HSE06 on r2SCAN geometries run on amorphous indium-gallium oxide (1:1 In:Ga), O atom (bonded to 1 In and 3 Ga at 1.85 to 2.42 Å), pristine, quenched model 5 (remark: such values missed their lab check; a learned potential made the glass) finished: quadrupole coupling C_Q of ¹⁷O = 3.64 MHz
LAK on r2SCAN geometries run on amorphous In-Ga-Zn-O (In:Ga:Zn = 3:1:1), O atom (bonded to 2 In and 1 Ga; 3.75 Å from the defect) at an O vacancy (charge 0; the missing O was bonded to 2 In and 2 Zn; nearest metals Zn at 1.6 Å, Zn at 1.8 Å, In at 1.8 Å, In at 2.5 Å and Zn at 3.7 Å) (remark: such values missed their lab check; a learned potential made the glass) finished: quadrupole coupling C_Q of ¹⁷O = 4.32 MHz
r2SCAN run on amorphous gallium-zinc oxide (1:2 Ga:Zn), O atom (bonded to 2 Ga and 1 Zn; 3.54 Å from the defect) at interstitial H (charge -1; as H on metal; nearest metals Zn at 1.7 Å, Zn at 1.7 Å, Zn at 2.6 Å, Ga at 2.7 Å and Zn at 2.7 Å) (remark: such values missed their lab check; a learned potential made the glass; usually not the lowest form at this charge) finished: quadrupole coupling C_Q of ¹⁷O = 4.74 MHz, field-gradient asymmetry η = 0.72
r2SCAN run on amorphous In-Ga-Zn-O (In:Ga:Zn = 1:3:2), O atom (bonded to 2 Ga and 1 Zn at 1.81 to 1.94 Å), pristine, quenched model 8 (remark: such values missed their lab check; a learned potential made the glass) finished: quadrupole coupling C_Q of ¹⁷O = 5.66 MHz, field-gradient asymmetry η = 0.67
LAK on r2SCAN geometries run on amorphous In-Zn oxide (In:Zn = 1:3), O atom (bonded to 1 In and 3 Zn; 3.92 Å from the defect) at interstitial H (charge +1; as a hydroxyl; nearest metals Zn at 2.3 Å, Zn at 2.5 Å, Zn at 2.5 Å, Zn at 2.5 Å and In at 2.6 Å) (remark: such values missed their lab check; a learned potential made the glass) finished: quadrupole coupling C_Q of ¹⁷O = -2.61 MHz
LAK on r2SCAN geometries run on amorphous In-Ga-Zn-O (In:Ga:Zn = 3:2:1), O atom (bonded to 1 In and 2 Ga; 3.45 Å from the defect) at interstitial H (charge +1; as a hydroxyl; nearest metals Ga at 2.5 Å, In at 2.6 Å, In at 2.8 Å, In at 3.1 Å and In at 3.3 Å) (remark: such values missed their lab check; a learned potential made the glass) finished: quadrupole coupling C_Q of ¹⁷O = -4.35 MHz
r2SCAN run on amorphous indium-gallium oxide (3:1 In:Ga), O atom (bonded to 2 In and 1 Ga; 2.98 Å from the defect) at an O vacancy holding one H (charge +1; as H on metal; the missing O was bonded to 3 In and 1 Ga; nearest metals In at 2.1 Å, In at 2.1 Å, Ga at 2.4 Å, In at 2.6 Å and In at 3.6 Å) (remark: such values missed their lab check; a learned potential made the glass) finished: quadrupole coupling C_Q of ¹⁷O = 5.90 MHz, field-gradient asymmetry η = 0.12
LAK on r2SCAN geometries run on amorphous indium-zinc oxide (1:2 In:Zn), O atom (neighbours Zn at 1.94 Å (which has 4 O), In at 2.14 Å (5 O), In at 2.19 Å (6 O), Zn at 2.50 Å (4 O); 2.73 Å from the defect) at interstitial H (charge -1; as H on metal; nearest metals Zn at 1.6 Å, Zn at 1.7 Å, Zn at 3.2 Å, Zn at 3.2 Å and Zn at 3.2 Å) (remark: such values missed their lab check; a learned potential made the glass; usually not the lowest form at this charge) finished: quadrupole coupling C_Q of ¹⁷O = -2.17 MHz, field-gradient asymmetry η = 0.68
r2SCAN run on amorphous gallium-zinc oxide (1:5 Ga:Zn), O atom (bonded to 1 Ga and 3 Zn; 3.69 Å from the defect) at an O vacancy holding two H (charge +2; as one H on metal and a hydroxyl; the missing O was bonded to 1 Ga and 3 Zn; nearest metals Ga at 1.7 Å, Zn at 2.1 Å, Zn at 2.1 Å, Zn at 2.3 Å and Zn at 3.4 Å) (remark: such values missed their lab check; a learned potential made the glass) finished: quadrupole coupling C_Q of ¹⁷O = 2.35 MHz, field-gradient asymmetry η = 0.73
r2SCAN run on amorphous In-Ga-Zn-O (In:Ga:Zn = 2:1:3), O atom (bonded to 2 In, 1 Ga and 1 Zn; to 2 In and 1 Zn without the defect; 2.85 Å from the defect) at interstitial H (charge +1; as a hydroxyl; nearest metals Zn at 2.4 Å, Zn at 2.5 Å, In at 2.5 Å, Ga at 2.7 Å and In at 2.7 Å) (remark: such values missed their lab check; a learned potential made the glass; includes a lasting rearrangement of the glass) finished: quadrupole coupling C_Q of ¹⁷O = -2.33 MHz, field-gradient asymmetry η = 0.72
r2SCAN run on amorphous In-Ga-Zn oxide (In:Ga:Zn = 5:1:3), O atom (bonded to 2 In and 2 Zn at 1.90 to 2.15 Å), defect-free, quenched sample 6 (remark: such values missed their lab check; a learned potential made the glass) finished: quadrupole coupling C_Q of ¹⁷O = -1.91 MHz, field-gradient asymmetry η = 0.72
r2SCAN run on amorphous In-Ga-Zn oxide (In:Ga:Zn = 2:1:2), O atom (bonded to 2 In, 1 Ga and 1 Zn; 3.95 Å from the defect) at an O vacancy (charge +2; the missing O was bonded to 1 In, 1 Ga and 1 Zn; nearest metals Zn at 2.7 Å, Zn at 2.7 Å, Ga at 2.8 Å, In at 3.1 Å and Ga at 3.6 Å) (remark: such values missed their lab check; a learned potential made the glass; includes a lasting rearrangement of the glass) finished: quadrupole coupling C_Q of ¹⁷O = -2.09 MHz, field-gradient asymmetry η = 0.83
HSE06 on r2SCAN geometries run on amorphous indium-zinc oxide (5:1 In:Zn), O atom (bonded to 4 In at 2.15 to 2.20 Å), pristine, quenched model 4 (remark: such values missed their lab check; a learned potential made the glass) finished: quadrupole coupling C_Q of ¹⁷O = 1.78 MHz
LAK on r2SCAN geometries run on amorphous In-Ga oxide (In:Ga = 2:1), O atom (bonded to 3 In and 1 Ga; 3.39 Å from the defect) at interstitial H (charge +1; as a hydroxyl; nearest metals In at 2.4 Å, In at 2.4 Å, In at 2.7 Å, Ga at 2.7 Å and Ga at 2.9 Å) (remark: such values missed their lab check; a learned potential made the glass) finished: quadrupole coupling C_Q of ¹⁷O = -2.49 MHz
r2SCAN run on amorphous Ga-Zn oxide (Ga:Zn = 1:1), O atom (bonded to 3 Ga; 3.12 Å from the defect) at an O vacancy with one H 2.2 Å away (charge -1; as H on metal; the missing O was bonded to 2 Ga and 2 Zn; the metals nearest to the vacant site are Ga at 1.4 Å, Ga at 1.6 Å, Zn at 2.1 Å, Zn at 2.6 Å and Zn at 2.7 Å) (remark: such values missed their lab check; a learned potential made the glass; metals trap two of the electrons) finished: quadrupole coupling C_Q of ¹⁷O = 5.44 MHz, field-gradient asymmetry η = 0.33
LAK on r2SCAN geometries run on amorphous In-Ga-Zn-O (In:Ga:Zn = 1:2:1), O atom (bonded to 1 In and 2 Ga; 1.92 Å from the defect) at interstitial H (charge -1; as a hydroxyl; nearest metals Ga at 2.3 Å, Ga at 2.4 Å, In at 2.5 Å, Ga at 2.6 Å and In at 2.9 Å) (remark: such values missed their lab check; a learned potential made the glass; metals trap two of the electrons, and in HSE06 such forms are almost never as stable as charge +1; includes a lasting rearrangement of the glass) finished: quadrupole coupling C_Q of ¹⁷O = 5.02 MHz
r2SCAN run on amorphous gallium-zinc oxide (5:1 Ga:Zn), O atom (bonded to 2 Ga and 1 Zn; 3.59 Å from the defect) at interstitial H (charge +1; as a hydroxyl; nearest metals Ga at 2.5 Å, Ga at 2.5 Å, Ga at 2.8 Å, Zn at 3.1 Å and Zn at 3.3 Å) (remark: such values missed their lab check; a learned potential made the glass) finished: quadrupole coupling C_Q of ¹⁷O = 5.70 MHz, field-gradient asymmetry η = 0.40
HSE06 on r2SCAN geometries run on amorphous gallium-zinc oxide (2:1 Ga:Zn), O atom (bonded to 3 Ga at 1.88 to 1.90 Å), pristine, quenched model 7 (remark: such values missed their lab check; a learned potential made the glass) finished: quadrupole coupling C_Q of ¹⁷O = 6.08 MHz
LAK on r2SCAN geometries run on amorphous In-Ga-Zn-O (In:Ga:Zn = 2:1:1), O atom (bonded to 1 In, 1 Ga and 1 Zn; 3.36 Å from the defect) at an O vacancy (charge 0; the missing O was bonded to 1 In and 2 Ga; nearest metals In at 1.6 Å, Ga at 1.7 Å, Ga at 2.2 Å, Zn at 3.4 Å and Zn at 3.5 Å) (remark: such values missed their lab check; a learned potential made the glass) finished: quadrupole coupling C_Q of ¹⁷O = 5.64 MHz
r2SCAN run on amorphous In-Ga oxide (In:Ga = 1:5), O atom (neighbours Ga at 1.86 Å (which has 5 O), Ga at 1.89 Å (3 O), In at 2.11 Å (5 O); 2.44 Å from the defect) at an O vacancy (charge 0; the missing O was bonded to 3 Ga; nearest metals Ga at 1.4 Å, Ga at 1.6 Å, Ga at 2.8 Å, Ga at 3.2 Å and Ga at 3.4 Å) (remark: such values missed their lab check; a learned potential made the glass) finished: quadrupole coupling C_Q of ¹⁷O = 5.70 MHz, field-gradient asymmetry η = 0.16
r2SCAN run on amorphous indium-zinc oxide (1:1 In:Zn), O atom (bonded to 2 In and 1 Zn; 3.85 Å from the defect) at an O vacancy (charge +2; the missing O was bonded to 1 In and 2 Zn; nearest metals Zn at 2.0 Å, Zn at 2.1 Å, In at 2.2 Å, Zn at 3.4 Å and Zn at 3.6 Å) (remark: such values missed their lab check; a learned potential made the glass) finished: quadrupole coupling C_Q of ¹⁷O = 3.14 MHz, field-gradient asymmetry η = 0.31
HSE06 on r2SCAN geometries run on amorphous In-Ga-Zn-O (In:Ga:Zn = 1:4:1), O atom (bonded to 1 In and 2 Ga; 2.85 Å from the defect) at interstitial H (charge -1; as H on metal; nearest metals Ga at 1.6 Å, Ga at 2.1 Å, In at 3.1 Å, Ga at 3.3 Å and Ga at 3.4 Å) (remark: such values missed their lab check; a learned potential made the glass; usually not the lowest form at this charge; includes a lasting rearrangement of the glass) finished: quadrupole coupling C_Q of ¹⁷O = 5.53 MHz
LAK on r2SCAN geometries run on amorphous indium-zinc oxide (1:5 In:Zn), O atom (bonded to 1 In and 3 Zn; 3.37 Å from the defect) at interstitial H (charge -1; as a hydroxyl; nearest metals Zn at 2.5 Å, Zn at 2.6 Å, Zn at 2.6 Å, Zn at 2.7 Å and In at 2.7 Å) (remark: such values missed their lab check; a learned potential made the glass; it may ionize in a larger cell; metals trap two of the electrons, and in HSE06 such forms are almost never as stable as charge +1; includes a lasting rearrangement of the glass) finished: quadrupole coupling C_Q of ¹⁷O = 3.96 MHz
LAK on r2SCAN geometries run on amorphous In-Ga-Zn oxide (In:Ga:Zn = 1:3:6), O atom (bonded to 4 Zn; 3.10 Å from the defect) at an O vacancy holding one H (charge -1; as H on metal; the missing O was bonded to 2 Ga and 1 Zn; nearest metals Ga at 1.7 Å, Zn at 1.9 Å, Ga at 2.5 Å, Zn at 3.2 Å and Ga at 3.3 Å) (remark: such values missed their lab check; a learned potential made the glass; it may ionize in a larger cell; metals trap two of the electrons, and in HSE06 such forms are almost never as stable as charge +1) finished: quadrupole coupling C_Q of ¹⁷O = 1.32 MHz